Compound	System	Theory	Remark	Base-10 logarithm of the Mo(110)-to-hydroxylated-Si3N4 uptake rate ratio at 250 °C	Base-10 logarithm of the Mo(110)-to-hydroxylated-Si3N4 uptake rate ratio at 400 °C	Base-10 logarithm of the Mo(110)-to-hydroxylated-Si3N4 uptake rate ratio at 550 °C
clean Mo(110) vs. β-Si3N4(0001) bearing 6.0 OH/nm² and 6.0 NH/nm²	initial uptake of MoCl5 after the inhibitor (dimethylamino)trimethylsilane (100 Pa; a full layer wherever it stays), p_precursor = 10 Pa	transition-state theory on r²SCAN+rVV10 (no better than guessing on published processes)	this method missed its lab check on sticking probabilities; first steps on ideal surfaces, not a film's selectivity; the slab has a lower form; this approach missed its lab check on selectivity; uptake on Mo(110) may be too high; uptake on hydroxylated Si3N4 is rough	17.9	14.9	13.0